Calculations on a copper dopant on a gallium site in zinc blende GaP in F-43m (sublattice concentration 1/27) with PBEsol (remark: doubtful) yield a substitution energy of 1.73 eV.
Calculations on a zirconium dopant on a titanium site (14-fold site) in Rh2MnTi3 in P4/mmm (sublattice concentration 1/12) with MS-PBEl (remark: doubtful: it includes the strain energy of another functional's geometry) yield a substitution energy of 0.52 eV.
With r2SCAN+SOC, we obtain for a molybdenum dopant on a vanadium site in Ni2VSi3 in P-4m2 (sublattice concentration 1/4) (remark: doubtful: it includes the strain energy of another functional's geometry) a substitution energy of 1.02 eV.
Calculations on a titanium dopant on a silicon site in CaF2-type NiSi2 (sublattice concentration 1/16) with rev-vdW-DF2 (remark: doubtful: it includes the strain energy of another functional's geometry) yield a substitution energy of -0.61 eV.
Calculations on Cl substituting for S in AgCuHgGeS4 in I-4 (1 in 16) with r2SCAN yield a substitution energy of 0.41 eV.
Calculations on a germanium dopant on a gallium site in a sheet of GaBNP (sublattice concentration 1/8) with r2SCAN yield a substitution energy of 1.85 eV.
With LDA, we obtain for a cadmium dopant on an indium site (site 3 of 3) in Al2In5As7 in I-4m2 (sublattice concentration 1/10) (remark: doubtful: it includes the strain energy of another functional's geometry) a substitution energy of 0.94 eV.
With HSE06, we obtain for a palladium dopant on a copper site in L21 AlCu2Ti (sublattice concentration 1/16) (remark: doubtful: it includes the strain energy of another functional's geometry) a substitution energy of -1.44 eV.
With vdW-DF3-opt2, we obtain for a copper dopant on a gold site (site 2 of 2) in Au2RhSc in I-4m2 (sublattice concentration 1/16) (remark: doubtful: it includes the strain energy of another functional's geometry) a substitution energy of 0.52 eV.
With PBEsol, we obtain for an aluminum dopant on an antimony site in Ga2YSb in P4/mmm (sublattice concentration 1/8) a substitution energy of 0.20 eV.
Calculations on a niobium dopant on a tantalum site in C15 V2Ta (sublattice concentration 1/8) with PET-OMat-S (machine-learned potential) yield a substitution energy of 0.18 eV.
With r2SCAN+rVV10, we obtain for Ni substituting for V in A15 V3Si in Pm-3n (1 in 24) a substitution energy of -0.31 eV.